Simulation summary

- bare (110)-oriented tungsten surface, surface W atom (bonded to 10 W, and to C and Pt of the adsorbate; 0.1 Å above the adsorbate-free surface's top heavy atom) beside reacted Pt(MeCp)Me3 (split into C8H13Pt (on W) and CH3 (on W)), surface concentration Γ = 0.88 nm⁻²: r2SCAN ΔSCF on r2SCAN+rVV10 geometries (remark: its lab check passed, but had no case like this; other products may be lower) core-level W 4f7/2 binding energy (from the Fermi level, calibrated to one measured line) 31.45 eV, core-level W 4f7/2 binding-energy shift (relative to the substrate's own line) 0.06 eV, initial-state part of the W 4f7/2 shift (relative to the substrate's own line) 0.22 eV, final-state (screening) part of the W 4f7/2 shift (relative to the substrate's own line) -0.16 eV